DFT results

Ag4Hg3Sn2Se9 in P1 | G0W0 from HSE06 | lowest direct HSE06+G0W0 bandgap: 1.26 eV | excess of the smallest direct quasiparticle bandgap over the fundamental one in one-shot GW from HSE06: 0.00 eV
As2CoTa in Pnma, orthorhombic | r²SCAN+rVV10 | atomic volume: 15.3 A^3/atom
Nb4Cr2FeBe6 in R-3m | r2SCAN | maximum on-site magnetic moment: 2.07 Bohr magnetons | magnetization: 0.00 T | absolute DOS spin polarization at EF: 0.00 % | magnetic energy difference ΔE = E_other − EFM (lowest-energy other order): -53 meV per magnetic atom
HfZrSn2O6 in R3m | r²SCAN+rVV10 | net magnetic moment μ: 0.00 μ_B/atom
LaPd6Si3 in Pmma, orthorhombic | r2SCAN | computed E_gap: 0.00 eV
Pa2ZnSi2 in P4/mbm, (310) surface | r2SCAN | WF: 3.69 eV
α-Bi2Mg3 | G0W0 from HSE06 with spin-orbit coupling | signed inversion gap at the G0W0 level (negative when bands are inverted): 0.05 eV | class margin from G₀W₀ quasiparticle energies: 0.05 eV | lasting inversion energy E_inv at the G_0W_0 level: 0.05 eV
(100) ordered Zr0.5Ti0.5O2 surface in Pca21, orthorhombic | r2SCAN | ionisation energy: 7.57 eV
(10-10) GaHfMn3Nb surface in P63mc, hexagonal | r2SCAN | surface energy: 2.19 J/m²
FeCN3H6S2 in C2/m, monoclinic | derived from the RPA on the spins' coupling (on r²SCAN+U's orbitals) | ΔE_RPA = E(FM) − E(lowest antiparallel order): 571 meV per magnetic atom
Bi2InO7Os in Amm2, orthorhombic | r2SCAN | computed E_gap: 0.38 eV
Ni2O6RuSn in R3, rhombohedral | r²SCAN+U+rVV10 | formation energy: -1.40 eV/atom
ordered Sn0.6Ge0.4 in P-3, trigonal | r2SCAN | atomic volume: 30.2 A^3/atom
As4Ba2Fe3K2P4Ru5 in P1, triclinic | r2SCAN | ρ: 5.81 g/cc | decomposition energy ΔEd (compound minus competing phases): 38 meV atom⁻¹ | cohesive energy of the solid: 4.53 eV/atom | DOS(EF): 0.31 per eV per atom
AgScSe5Zn3 in P3m1, trigonal | r²SCAN+rVV10 | computed E_gap: 1.32 eV
CuHfO6Y2 in P21/c, monoclinic | r2SCAN | ρ: 7.03 g/cc | decomposition energy ΔEd (compound minus competing phases): 28 meV atom⁻¹ | cohesive energy of the solid: 6.78 eV/atom